With hybrid DFT (HSE06), we obtain for Ru_{Si} in N40O20Si40 glass (mean across sites) (remark: this method failed its lab check in oxides; a learned potential made the glass; often metastable) a charge-state transition level (+/2+) referenced to the VBM of -0.25 eV and a charge-state transition level (+/2+) under the CBM of 4.93 eV.
With hybrid DFT (HSE06), we obtain for Au_{i} in La40O60 glass (mean across sites) (remark: this method failed its lab check; a learned potential made the glass) a charge-state transition level (-/0) referenced to the VBM of 1.71 eV, a charge-state transition level (-/0) under the CBM of 3.02 eV, a charge-state transition level (+/3+) referenced to the VBM of 1.36 eV, a charge-state transition level (+/3+) under the CBM of 3.38 eV, a charge-state transition level (-/+) referenced to the VBM of 2.58 eV and a charge-state transition level (-/+) under the CBM of 2.15 eV.
With hybrid DFT (HSE06), we obtain for Na on Si's site in amorphous Si3N4 (mean over sites) (remark: this method failed its lab check in oxides; a learned potential made the glass) a charge-state transition level (2-/-) referenced to the VBM of 2.09 eV, a charge-state transition level (2-/-) under the CBM of 2.12 eV, a charge-state transition level (3-/2-) referenced to the VBM of 2.25 eV, a charge-state transition level (3-/2-) under the CBM of 1.96 eV, a charge-state transition level (3-/-) referenced to the VBM of 2.17 eV and a charge-state transition level (3-/-) under the CBM of 2.04 eV.
Calculations on Bi_{Zr} in O66.67Zr33.33 glass (mean across sites) with hybrid DFT (HSE06) (remark: this method failed its lab check; a learned potential made the glass) yield a charge-state transition level (0/+) referenced to the VBM of 1.90 eV, a charge-state transition level (0/+) under the CBM of 3.31 eV, a charge-state transition level (-/0) referenced to the VBM of 1.53 eV, a charge-state transition level (-/0) under the CBM of 3.68 eV, a charge-state transition level (2-/-) referenced to the VBM of 4.73 eV and a charge-state transition level (2-/-) under the CBM of 0.48 eV.
With DFT (r2SCAN), we obtain for vanadium incorporated on the Hf site in Hf33.33O66.67 glass (mean across sites) (remark: the same calculation in HSE06 failed its lab check; a learned potential made the glass) a charge-state transition level (0/+) referenced to the VBM of 1.53 eV, a charge-state transition level (-/0) referenced to the VBM of 2.29 eV and a charge-state transition level (2-/-) referenced to the VBM of 3.62 eV.
With hybrid DFT (HSE06), we obtain for Ce_{Ti} in O66.67Ti33.33 glass (mean across sites) (remark: this method failed its lab check; a learned potential made the glass) a charge-state transition level (0/+) referenced to the VBM of 1.03 eV, a charge-state transition level (0/+) under the CBM of 3.22 eV, a charge-state transition level (-/0) referenced to the VBM of 3.03 eV and a charge-state transition level (-/0) under the CBM of 1.21 eV.
Calculations on Ga on Al's site in amorphous Al3O3N (mean over sites) with hybrid DFT (HSE06) (remark: this method failed its lab check in oxides; a learned potential made the glass; often metastable) yield a charge-state transition level (-/0) referenced to the VBM of 4.84 eV and a charge-state transition level (-/0) under the CBM of -0.27 eV.
Calculations on Al on Hf's site in amorphous HfAl2O5 (mean over sites) with DFT (r2SCAN) (remark: the same calculation in HSE06 failed its lab check; a learned potential made the glass) yield a charge-state transition level (-/0) referenced to the VBM of 0.53 eV.
With DFT (r2SCAN), we obtain for Ti_{Si} in N18.18O45.45Si36.36 glass (mean across sites) (remark: the same calculation in HSE06 failed its lab check in oxides; a learned potential made the glass) a charge-state transition level (0/+) referenced to the VBM of -0.31 eV, a charge-state transition level (-/0) referenced to the VBM of 3.18 eV and a charge-state transition level (2-/-) referenced to the VBM of 4.11 eV.
Calculations on an Y substitutional on In in O-In-Ga-Zn glass (14.3 at.% In, 14.3 at.% Ga and 14.3 at.% Zn, balance O) (mean over sites) with hybrid DFT (HSE06) (remark: this method failed its lab check; a learned potential made the glass) yield a charge-state transition level (0/+) referenced to the VBM of 0.54 eV and a charge-state transition level (0/+) under the CBM of 2.15 eV.